When TiPt3Zn2 (space group P4/mmm) is calculated with r2SCAN, the E_form is -0.76 eV per atom.
We ran PBEsol on TiSn (space group I4/mmm) and found that its near-Fermi-level density of states (DOS, window half-width ≈ 0.2 eV) is 0.964 states/eV per atom and its average Fermi velocity is 3.224 10⁵ m/s.
When AsAu2Cs4P (space group Amm2) is calculated with TM, the volume per atom is 34.0 Å³ per atom.
When tetradymite-type Bi2SeTe2 (+4.5% uniaxial deformation along [11-20]) is calculated with optB86b-vdW, the energy difference ΔE with respect to the unstrained lattice is 9.518 meV atom⁻¹ and the uniaxial stress (+ tensile, − compressive) is 2.052 GPa.
We ran LDA on Al3Hf2Ti2 (space group P6/mmm) (+3% uniaxial deformation along [1-100]) and found that its near-Fermi-level density of states (DOS, window half-width ≈ 0.2 eV) is 0.532 states/eV per atom.
We ran PBEsol+D3 on Cd2Sn2SiO8 (space group C2/m) and found that its electron band mass is 0.21 m0.
When C9H9NO2 (space group P-1) ((001) in-plane biaxial strain of +2.4%) is calculated with r²SCAN+D3(BJ), the energy difference ΔE with respect to the unstrained lattice is 0.729 meV atom⁻¹ and the avg. in-plane stress (+ = tension) is 0.489 GPa.
When BeMg2SeTe2 (space group Imm2) (-2.4% biaxial strain in the (010) plane) is calculated with HSE06, the longest Te–neighbour distance in the first coordination sphere is 2.432 Å and the out-of-plane strain ε⊥ for the (010) orientation is 1.896 %.